First-principles data

DFT (LDA) run on Y2Pt3AuAl4 (P-4m2), neutral Au interstitial, 30-atom cell, from the pure elements (remark: doubtful: it includes the strain energy of another functional's geometry) finished: E_form = 0.68 eV
DFT-PBEsol run on In2Cd3O6 (R3m, #160) finished: modulus of rigidity (Hill average) = 24.83 GPa, modulus of elasticity (Hill average) = 69.90 GPa, C11 = 166.7 GPa, C12 = 125.1 GPa, C13 = 92.88 GPa
r2SCAN+rVV10 run on InLiP2O7 (P2_1, #4), neutral Li self-interstitial, 44-atom cell, from the pure elements finished: E_form = -0.31 eV
PET-OMat-S+D3(BJ) (machine-learned potential) run on AlGaSe2 (Cm) finished: cell volume per atom = 24.6 Å^3/atom
r2SCAN+rVV10 run on Ti2W2AlC3 (P-6m2) finished: DOS near E_F (about ±0.4 eV) = 0.492 states/eV per atom
DFT-HSE06 run on In7Y (Fm-3m, #225), Mg-on-In substitution (next to 12 In), 1 in 28 finished: DOS near E_F (about ±0.4 eV) = 0.420 states/eV per atom
DFT-HSE06 run on MoTiV2O8 (Immm, #71) finished: maximum atom-resolved spin moment = 1.248 Bohr magnetons
DFT-r2SCAN run on Sc6SiTe5 (C2/m) finished: formation energy from the elements = -1.29 eV atom⁻¹
r2SCAN+D3(BJ) run on Ca2Pd2Ga (C2/c) finished: cell volume per atom = 20.9 Å^3/atom
DFT-PBEsol run on Au4Fe, film with its surfaces parallel to the (101) planes, about 8 Å thick ({551} on the underlying cubic axes), with Hg for the outermost Au finished: avg. NN distance r_NN = 2.687 Å, z_max − z_min of the atomic positions = 8.165 Å, nearest-neighbour distance from a substitution site to the rest of the slab = 2.765 Å
DFT (LDA) run on SnCuAg2Te4 (I-42m, #121) finished: DOS near E_F (about ±0.2 eV) = 0.454 states/eV per atom
rev-vdW-DF2 run on SnPb5S5Se (P3m1, #156), Te-on-Se substitution, 1 in 4 (remark: doubtful: it includes the strain energy of another functional's geometry) finished: energy of substitution = 0.56 eV